Computed values

With HSE06 ΔSCF on r2SCAN+rVV10 geometries, we obtain for a C atom (in CH4AlO; bonded to 3 H and Al) of the adsorbed product of the step O-AlMe2* + H2O → O-AlMe(OH)* + CH4 (earlier: AlMe3 monomer binds at O-H and loses Me as CH4) on (101)-oriented α-cristobalite SiO2 with a single-silanol surface concentration of 4.9 × 10¹⁴ cm⁻² (adsorbed at an areal density of 0.61/nm²) (remark: its lab check passed, but had no case like this; the product may have lower forms) an EB(C 1s) (adsorbate-free surface E_vac = 0, calibrated to one experimental line) of 289.16 eV.

Calculations on a C atom (in C5H7CuO2; bonded to H and 2 C, and to Ru of the surface) of the adsorbed product of the step Cu(acac)2 → Cu(acac)* + acac* on bare (0001)-oriented ruthenium surface (adsorbed at an areal density of 0.99/nm²) with PBEsol ΔSCF on r2SCAN+rVV10 geometries (remark: its lab check passed, but had no case like this; the product may have lower forms) yield a C 1s core-level binding energy relative to EF (calibrated against one experimental peak) of 284.14 eV.